Simulation summary

When the Re(0001)/w-Al0.67Sc0.33N(0001)/Re(0001) junction in short circuit (8 cation planes thick, ordered alloy with zigzag chains of the rarer cation, hcp Re strained to fit the film, abrupt single-domain model, at the interface that the polarization points away from) is calculated with r2SCAN+rVV10 (remark: not checked against measurements), the number of contacts per unit area between film Sc and electrode Re atoms is 14.5 per nm², the minimum Sc(film)–Re(electrode) interatomic distance d_min is 2.80 Å and the mean contact distance between the film's scandium and the electrode's rhenium atoms is 3.18 Å.